Fe2Co3Ge (P-3m1); WC; DOS within ~0.2 eV of EF 0.924 states/eV per atom; DOS spin polarization near EF -61.02 %; largest local spin magnetic moment μ_spin 2.787 μB
tetragonal Ca5Mg (No. 123); WC; DOS within ~0.2 eV of EF 1.211 states/eV per atom
rhombohedral NbMo6 (No. 166); LDA (VWN); DOS within ~0.2 eV of EF 0.532 states/eV per atom
cubic La3RuSb (No. 221); SCAN; DOS within ~0.2 eV of EF 0.823 states/eV per atom
NbMn (Pm-3m); PBEsol; DOS within ~0.2 eV of EF 0.339 states/eV per atom; ⟨vF⟩ 6.423 10⁵ m/s; isotropic shear modulus μ (Hill approximation) 95.18 GPa; VRH Young's modulus 252.1 GPa; elastic stiffness c11 451.8 GPa; elastic stiffness c12 132.9 GPa
tetragonal Pt5Au (No. 123); optB88-vdW; DOS within ~0.2 eV of EF 1.585 states/eV per atom
cubic LiRu2Si (No. 225); mBEEF; DOS within ~0.2 eV of EF 0.916 states/eV per atom; ⟨vF⟩ 5.530 10⁵ m/s
trigonal ordered Hf1.5Zr0.5GaC (No. 156); PBEsol; DOS within ~0.2 eV of EF 0.308 states/eV per atom; isotropic shear modulus μ (Hill approximation) 104.6 GPa; VRH Young's modulus 253.3 GPa; elastic stiffness c11 303.2 GPa; elastic stiffness c12 76.17 GPa; elastic stiffness c13 76.00 GPa